Calculated properties

Cu₂Ni (No. 71)
functional: r²SCAN
lattice constant a: 2.497 Å
lattice constant b: 3.534 Å
lattice constant c: 7.499 Å

BN (F-43m), O substituting for N, 1 in 27
functional: GGA-PBEsol
lattice constant a: 3.612 Å
mean distance from the doped site to its 4 nearest neighbours: 1.653 Å
change in volume per atom: 0.341 %

MoS₄Ta (No. 187), Nb incorporated on the Mo sublattice (NbMo), substituted fraction x = 1/4
functional: PBE+D3(BJ)
lattice constant a: 3.252 Å
lattice constant c: 11.97 Å
mean distance from the doped site to its 6 nearest neighbours: 2.452 Å
change in volume per atom: 1.199 %

2H-PbI2 (P-3m1)
functional: PBE+D3(BJ)
lattice constant a: 4.559 Å
lattice constant c: 6.971 Å
density: 6.101 g/cm³
mean distance to the nearest neighbour: 3.240 Å
mean distance from Pb to its 6 nearest neighbours: 3.240 Å
experiment: a = 4.557, c = 6.979 Å (298 K), density = 6.2 g/cm³ (hexagonal, layered)